| Compound | Case | Method | Remark | Harm. freq. [1/cm] |
|---|---|---|---|---|
| α-cristobalite SiO2(101) slab bearing 4.9 single silanols (≡Si-OH) per square nanometer of surface | band of the bend of OH bonded to Si (the higher in wavenumber of 2 such; one mode per cell) at the reacting site before the step O-Ru(C5H5)* + HCOOH → O-Ru(O2CH)* + CpH (earlier: RuCp2 binds at O-H and loses Cp as CpH), supercell cross-section 1.6 nm² | rev-vdW-DF2 | such values missed their lab check in r2SCAN+rVV10 | 1037 |